NSe2 [P1, no. 1] was studied in r2SCAN+rVV10, where its volume equals 28.0 Å³ per atom.